DFT results

- Pm-3m Ti3AlC(100) on Pbcn AlTaO4(010): r²SCAN+rVV10 shortest distance across the interface 2.02 Å, interface dipole Δ 1.07 eV
- Mo3B2 (201)/CuAlTe2 (110): r²SCAN+rVV10 shortest distance across the interface 2.09 Å, interface dipole Δ 0.400 eV
- CrB (010)/BeS (110): r²SCAN+rVV10 shortest distance across the interface 1.96 Å, interface dipole Δ -0.430 eV
- hexagonal NbN (10-12)/CaO (100): r²SCAN+rVV10 shortest distance across the interface 1.96 Å, interface dipole Δ 2.03 eV
- V3Sn (100)/c-BN (100), lattice match 2: r²SCAN+rVV10 shortest distance across the interface 2.03 Å
- HfN (100)/SnSb2Te4 (0001): r²SCAN+rVV10 shortest distance across the interface 3.01 Å, interface dipole Δ -1.78 eV
- Th (100)/SrO (100), lattice match 2: r²SCAN+rVV10 shortest distance across the interface 2.56 Å, interface dipole Δ 2.87 eV
- AlAs (100)/SiO2 (001) [P41212], lattice match 2: r²SCAN+rVV10 shortest distance across the interface 1.71 Å
- YSb (100)/BAs (100), lattice match 2: r²SCAN+rVV10 shortest distance across the interface 2.59 Å
- P63/mmc Co(10-10) on F-43m BeTe(110): r²SCAN+rVV10 shortest distance across the interface 2.20 Å, interface dipole Δ 0.565 eV
- NbRh3 (110)/cubic ZnS (110): r²SCAN+rVV10 shortest distance across the interface 2.40 Å, interface dipole Δ -0.987 eV
- Pnma Co2Si(001) on F-43m SiC(110): r²SCAN+rVV10 shortest distance across the interface 1.89 Å, interface dipole Δ -0.600 eV
- SrSn2As2 (0001)/BaTiF6 (11-20): r²SCAN+rVV10 shortest distance across the interface 2.96 Å, interface dipole Δ -0.962 eV
- Na (100)/Ge (100): r²SCAN+rVV10 shortest distance across the interface 3.03 Å, interface dipole Δ -1.85 eV
- Pt (110)/Sb2S3 (100): r²SCAN+rVV10 shortest distance across the interface 2.25 Å, interface dipole Δ 0.382 eV
- Ag (111)/SiO2 (101) [I-42d]: r²SCAN+rVV10 shortest distance across the interface 2.27 Å